When Cr substituting for Mo (CrMo) (site 1 of 2) in Mo₂N₆TaW₃ in No. 156 (25% Cr) is calculated with DFT-LDA, the density of states within about 0.4 eV of the Fermi energy is 0.723 states/eV per atom, the net spin magnetization integrated over the cell is 0.000 μ_B, the maximum atom-resolved spin moment is 0.000 μ_B and the near-EF spin polarization is 3.77 %.
We ran hybrid DFT (HSE06) on Ti6CoS2 in P31m and found that its density of states within about 0.4 eV of the Fermi energy is 0.457 states/eV per atom.
We ran hybrid DFT (HSE06) on a neutral In monovacancy (VIn) in Ga₃In₂P₅ in No. 119 (30-atom cell) and found that its computed largest eigenvalue gap in the neighborhood of the Fermi level is 1.581 eV and its computed energy of the lowest unoccupied state relative to the highest occupied state is 0.000 eV. In the lab, Ga0.6In0.4P (alloy, F-43m) shows a band gap of 1.85 eV (approximate; 30-35 nm film made by In ion implantation of GaP(111) and annealing).
When Pt substituting for Co (PtCo) in AlCo₃Zr₂ in No. 194 (16.7% Pt) is calculated with HISS (remark: doubtful: the average over energy may be far from the value at the Fermi level itself, and can even change the other way), the density of states within about 0.4 eV of the Fermi energy is 0.467 states/eV per atom.
We ran DFT (r2SCAN) on the (110) face of Pt₂RuSc₃ in No. 123 (7.0 Å film) and found that its ⟨dNN⟩ is 2.724 Å, its slab thickness between the outermost nuclei is 4.725 Å and its min. internuclear distance is 2.629 Å.
We ran PBEsol+DMFT on Pt substituting for Mn in CuMn2Se4 in I41/amd (1 in 8) and found that its highest long-lived on-site d-electron moment in the paramagnetic (PM) phase is 3.778 μ_B and its maximum short-time (τ = 0) d-shell moment is 3.926 μ_B.
When Nb₉Ta₂ in No. 12 is calculated with OFR2, the density of states within about 0.4 eV of the Fermi energy is 1.430 states/eV per atom.
When N₈U₃W in No. 221 is calculated with DFT (PBEsol) (remark: doubtful: the cell and its end members may not have kept one structure), the E_mix (ref. UN₂ and WN₂, both Fm3̄m) is 65.47 meV atom⁻¹.
We ran PBEsol+D3 on a neutral As monovacancy (VAs) (site 2 of 4) in As₇Ga₆In in No. 119 (28-atom cell, from the pure elements) (remark: doubtful: it includes the strain energy of another functional's geometry) and found that its formation enthalpy is 3.10 eV.
When AgF₆Rb₂Sc in No. 148 is calculated with GAM, the computed largest eigenvalue gap in the neighborhood of the Fermi level is 3.757 eV and the computed energy of the lowest unoccupied state relative to the highest occupied state is 3.757 eV.
When Ba₂BiFeO₆ in No. 225 is calculated with hybrid DFT (HSE06) (remark: not the ground state), the density of states within about 0.2 eV of the Fermi energy is 0.105 states/eV per atom, the near-EF spin polarization is 59.25 % and the maximum atom-resolved spin moment is 3.288 μ_B.
We ran PET-MAD-S 1.6 (machine-learned potential) on Ti2PdN in P63/mmc and found that its minimum optical phonon frequency ω_min at the Γ point (imaginary modes negative) is 59.68 1/cm.
We ran HSE06+D3(BJ) on S substituting for Cl in BaBi4O6Cl2 in I4/mmm (1 in 4) (remark: doubtful: it includes the strain energy of another functional's geometry) and found that its substitution energy is 2.21 eV.
When the (101̄0) face of Co₂IrTi₃ in No. 164 (3.7 Å film) is calculated with SevenNet-0 (machine-learned potential), the E_surf is 1.85 J m-2.
We ran DFT-LDA on a neutral Ti monovacancy (VTi) in a sheet of CF₂Ti₂ (45-atom cell, from the pure elements) (remark: doubtful: it includes the strain energy of another functional's geometry) and found that its formation enthalpy is 4.07 eV.
We ran DFT (r2SCAN) on the (112̄0) face of INaO₆Pd in No. 149 (10.3 Å film) and found that its E_surf is 1.54 J m-2.
When neutral antisite Rh on the S sublattice (RhS) in PdRh₂S₄ in No. 141 (28-atom cell, from the pure elements) is calculated with DFT (r2SCAN), the formation enthalpy is 3.25 eV.
We ran B3PW91 on vanadium substituting for Al in rhombohedral AlBiO₃ in No. 161 (25% V) (remark: doubtful: the run may have ended in a false, metastable or unconverged electronic or spin state) and found that its computed largest eigenvalue gap in the neighborhood of the Fermi level is 1.288 eV and its computed energy of the lowest unoccupied state relative to the highest occupied state is 0.000 eV.
When As substituting for Si (site 2 of 2) in CaSi3 in I4/mmm (1 in 48) is calculated with DFT (PBEsol), the substitution energy is -0.24 eV.
We ran EV93 on the (101) surface of Y2Ti2O5S2 in I4/mmm (11.1 Å film) and found that its E_vac − E_VBM is 4.47 eV.
When a neutral vanadium monovacancy (v_V) (site 1 of 3) in GeV₇ in No. 139 (32-atom cell) is calculated with DFT (r2SCAN), the density of states within about 0.4 eV of the Fermi energy is 1.146 states/eV per atom.
We ran PET-MAD-S 1.6 (machine-learned potential) on InMgSc₃ in No. 63 and found that its B0 is 54 GPa.
When the (11-20) surface of Sc3HfC2S2 in P3m1 (6.8 Å film) is calculated with hybrid DFT (HSE06), the workfunction is 3.00 eV.
We ran rev-vdW-DF2 on Al₃Br₄NiTe₄ in No. 1 and found that its average distance d_avg from Al to the 6 nearest atoms is 2.756 Å.